First-principles data

According to r2SCAN+U, Na₃CaFe₂(PO₄)₃ (P1̄) has a heat of formation of -2.5 eV/atom.

According to r2SCAN+rVV10, Tl2HfF6 (P-3m1) has a heat of formation of -3.2 eV/atom.

At the r2SCAN+U+rVV10 level, MnZr2Cl6 (P-3m1) shows a heat of formation of -1.8 eV/atom.

According to r2SCAN+U, K₂NiO₂ (Pa3̄) has a heat of formation of -1.2 eV/atom.

According to DFT-r2SCAN, Y₄Pd₃Al (Pmm2) has a heat of formation of -0.8 eV/atom.

According to DFT-r2SCAN, Ra₆IrPt (R3) has a heat of formation of -0.3 eV/atom.

At the DFT-PBEsol level, CaMg₂Hg₆ (P3̄m1) shows a heat of formation of -0.3 eV/atom.

According to DFT-r2SCAN, Zr₄C₃Cl₂ (P3̄m1) has a heat of formation of -1.4 eV/atom.

According to DFT-r2SCAN, Hf₆Co₂O (C2/m) has a heat of formation of -0.8 eV/atom.

At the DFT-r2SCAN level, Nd₂LuGa₅O₁₂ (I4₁22) shows a heat of formation of -2.7 eV/atom.

According to DFT-PBEsol, CdPt₃O₄ (Pm3̄n) has a heat of formation of -0.5 eV/atom.

At the r2SCAN+rVV10 level, NaBi (P4/mmm) shows a heat of formation of -0.4 eV/atom. Measurements on NaBi (P4/mmm) find a formation enthalpy of -15.6 kcal/mol, or -0.338 eV/atom (298 K).

At the DFT-r2SCAN level, Sr2BiO (P4/nmm) shows a heat of formation of -1.9 eV/atom.

At the r2SCAN+rVV10 level, LiTaCoGa (F4̄3m) shows a heat of formation of -0.3 eV/atom.

At the DFT-r2SCAN level, BiTiVO₆ (P2₁2₁2) shows a heat of formation of -2.5 eV/atom.

According to DFT-r2SCAN, IrAl₅As₄Te₂ (P4₂/mmc) has a heat of formation of -0.4 eV/atom.

According to r2SCAN+rVV10, YVO4 (I41/amd) has a heat of formation of -3.3 eV/atom.

At the r2SCAN+rVV10 level, RuBe₃AlB (R3m) shows a heat of formation of -0.4 eV/atom.

At the DFT-r2SCAN level, ScCo₂In (Fm3̄m) shows a heat of formation of -0.2 eV/atom.

At the DFT-r2SCAN level, Hf₂TiO₆ (Pbcn) shows a heat of formation of -3.6 eV/atom.

At the DFT-r2SCAN level, LiAgPb (P6₃/mmc) shows a heat of formation of -0.2 eV/atom.

According to PBE0, YZrTaO₆ (P312) has a heat of formation of -3.4 eV/atom.

At the r2SCAN+rVV10 level, Ag2IBr (I-42d) shows a heat of formation of -0.3 eV/atom.

According to r2SCAN+rVV10, LiGe₃Te₄ (Pm3̄m) has a heat of formation of -0.2 eV/atom.

At the DFT-PBEsol level, Hf3Ir4Al (P4/mmm) shows a heat of formation of -0.9 eV/atom.

According to DFT-r2SCAN, Cs2WO2Cl4 (Imm2) has a heat of formation of -2.0 eV/atom.

According to r2SCAN+rVV10, TaSb₃O₈ (P1̄) has a heat of formation of -2.0 eV/atom.

At the r2SCANh level, In₂Si₂O₇ (P2₁/c) shows a heat of formation of -2.5 eV/atom.

At the DFT-r2SCAN level, ErNiZnSi₂ (P4/nmm) shows a heat of formation of -0.7 eV/atom.

At the DFT-r2SCAN level, V2BN (Cmcm) shows a heat of formation of -1.1 eV/atom.

According to rev-vdW-DF2, Y₃C (Immm) has a heat of formation of -0.2 eV/atom.

According to r2SCAN+rVV10, Be₃TeSe₂ (Cmc2₁) has a heat of formation of -0.8 eV/atom.